First-principles data

* Co3In2O8 [C2/m]: DFT (r2SCAN) (remark: the magnetic order is undecided) largest atomic moment 0.32 μB, magnetisation 0.09 T, size of the spin polarisation at Fermi level 100 %, lead of parallel spins over the best other order 3 meV per magnetic atom
* Mg5Ta3N8 [R-3m]: DFT (r2SCAN) formation energy -1.30 eV per atom
* Li3BaP2 [C2/m]: r²SCAN+rVV10 bulk modulus 42 GPa
* BaPd2Sn [Pmmn]: the Boltzmann equation for a metal (r²SCAN, scaled by Ziman's formula, with PBEsol's spin-orbit correction) phonon-limited resistivity at 77 K by Ziman's formula in r2SCAN, with any correction for spin-orbit coupling 7.52 μΩ cm
* V2PtC [P63/mmc]: Eliashberg theory (on r²SCAN's linear response, with PBEsol's spin-orbit correction) Sommerfeld coefficient γ in r2SCAN, with any correction for spin-orbit coupling 6.95 mJ/(mol K²), superconducting temperature by anisotropic Eliashberg theory in r2SCAN, with any correction for spin-orbit coupling 0.0 K, electron-phonon coupling λ 0.311, superconducting temperature by isotropic Eliashberg theory in r2SCAN, with any correction for spin-orbit coupling 0.0 K, product of λ and the phonons' mean square energy in r2SCAN, with any correction for spin-orbit coupling 407 meV², logarithmic mean energy of the phonons that couple 24.8 meV
* VCr [Pm-3m]: DFT (r2SCAN) bulk modulus 136 GPa
* SrCa2Ga2Si2 [Immm]: DFT (r2SCAN) volume 24.6 Å³ per atom
* sinoite (disilicon dinitride oxide): the Bethe-Salpeter equation (on r²SCAN's bands, from G0W0's gap) calculated photon energy of the first bright exciton (counted from G0W0's gap) 7.14 eV
* Y2Ga(102) slab [Pnma]: r²SCAN+rVV10 surface energy 1.29 J/m²
* Hf3ON [R3c]: DFT (r2SCAN) formation energy -1.87 eV per atom
* Ti4AgIn [Cmmm], element: Ti: a learned potential, harmonic, on a structure that the potential relaxed and DFT didn't lowest optical phonon at Γ (negative if imaginary) by a learned potential 108 cm⁻¹, highest phonon at Γ without the LO shift by a learned potential 298 cm⁻¹, lowest phonon among the waves that double the cell (negative if imaginary) by a learned potential 68 cm⁻¹, most imaginary phonon (negative, or 0 if there is none) by a learned potential 0 cm⁻¹, top of the phonon spectrum by a learned potential 298 cm⁻¹, mean phonon frequency by a learned potential 179 cm⁻¹
* HfAg [P4/nmm]: DFT (r2SCAN) density 12.31 g/cm³, energy above competing phases -31 meV/atom, cohesive energy 4.73 eV/atom, states at Fermi level 0.53 per eV per atom
* Tl2GeTe5 [P4/mbm]: hybrid DFT (HSE06) calculated least direct gap 0.19 eV [measured: band gap = 0.17 eV (Seebeck curve shape)]
* YZrN2 [R-3m]: DFT (r2SCAN) net magnetic moment 0.00 μB per atom
* wolframite-type indium tantalate, temperature: 300, mass of: Ta, mass: 92.9: Boltzmann equation in r²SCAN, with Ta's mass set to 92.9 mean lattice thermal conductivity at 300 K by the Boltzmann equation in r2SCAN, with one element's mass changed 12.25 W/(m K), lattice thermal conductivity in its best direction at 300 K by the Boltzmann equation in r2SCAN, with one element's mass changed 15.21 W/(m K), lattice thermal conductivity in its worst direction at 300 K by the Boltzmann equation in r2SCAN, with one element's mass changed 9.08 W/(m K), ratio of the best direction's lattice thermal conductivity to the worst's at 300 K by the Boltzmann equation in r2SCAN, with one element's mass changed 1.67, mean lattice thermal conductivity with one isotope of each element at 300 K by the Boltzmann equation in r2SCAN, with one element's mass changed 12.26 W/(m K), mean width of the phonons, as a share of their frequency, at 300 K by the Boltzmann equation in r2SCAN, with one element's mass changed 1.45 %
* MnIr2(10-1) slab [Cm]: r²SCAN+rVV10 surface energy 2.86 J/m²
* BaSrMgWO6 [F-43m], (110) surface: DFT (r2SCAN) ionization potential 5.84 eV
* Cu2ZnSiSe3S [Cm]: hybrid DFT (HSE06) calculated least direct gap 1.78 eV, density 4.92 g/cm³, energy above competing phases 10 meV/atom
* AgZn2AlSe4 [I-4]: r²SCAN+rVV10 mean energy of the longitudinal polar phonons 32 meV, static permittivity behind the polarons 9.0
* CaFe2Si2 [I4/mmm]: r²SCAN, from the optical spectrum plasma energy of the free electrons 2.12 eV
* hexagonal titanium diboride(11-22) slab: DFT (r2SCAN) work function 4.33 eV [measured: TiB2 (P6/mmm): work function = 4.19 eV]
* Sr3MgGeN4 [Pnna]: Boltzmann equation in r²SCAN share of the lattice thermal conductivity that is tunnelling between modes at 300 K by the Boltzmann equation in r2SCAN 9.70 %, ratio of the best direction's lattice thermal conductivity to the worst's at 300 K by the Boltzmann equation in r2SCAN 1.29, lattice thermal conductivity in its worst direction at 300 K by the Boltzmann equation in r2SCAN 3.16 W/(m K), mean width of the phonons, as a share of their frequency, at 300 K by the Boltzmann equation in r2SCAN 1.89 %, mean lattice thermal conductivity in r2SCAN at 300 K 3.7 W/(m K)
* chalcopyrite zinc silicon phosphide, temperature: 300, grain: 1: r²SCAN+rVV10 lattice thermal conductivity along c at 300 K by the Boltzmann equation in r2SCAN 28.66 W/(m K)
* D03 triiron silicide(110) slab: DFT (r2SCAN) surface energy 2.13 J/m²
* Ti2MnB2 [P4/mbm]: DFT (r2SCAN) formation energy -0.75 eV per atom
* Ba3CdO4(01-15) slab [R-3c]: DFT (r2SCAN) (remark: perhaps lowered by a distortion) surface energy 0.56 J/m²
* HgIn2O4 [Fd-3m]: DFT (r2SCAN) net magnetic moment 0.00 μB per atom
* MgZr4C3 [R-3m]: DFT (r2SCAN) bulk modulus 124 GPa
* Ti2VO5(310) slab [C2/c]: r²SCAN+U ionization potential 4.47 eV
* PbIr2O6 [P-31m]: r²SCAN+DMFT at 600 K with no U on the anions weight of the conductivity under 0.5 eV by DMFT, as a share of the bands' 103 %, daylight transmittance of a 10 nm film by DMFT 69.2 %, solar absorptance of a metal's flat surface by DMFT 63 %, absorption coefficient at 633 nm by DMFT 22.9 per μm, reflectance at 633 nm by DMFT 22 %, paramagnet's gap in DMFT's optics 0.0 eV
* LiNiMnO4 [Imma]: hybrid DFT (HSE06) highest vibration at Γ, without the longitudinal shift, in HSE06 684 cm⁻¹, strength of the strongest infrared line in HSE06 2051 km/mol per formula unit, strength per volume of all the infrared lines in HSE06 81.88 km/mol per Å³, share of the strongest infrared line in the strength of all, in HSE06 38 %, frequency of the strongest infrared line in HSE06 444 cm⁻¹
* Pu2Sn [P63/mmc]: DFT (r2SCAN) largest atomic moment 5.58 μB, magnetisation 1.68 T, size of the spin polarisation at Fermi level 99 %, lead of parallel spins over the best other order 62 meV per magnetic atom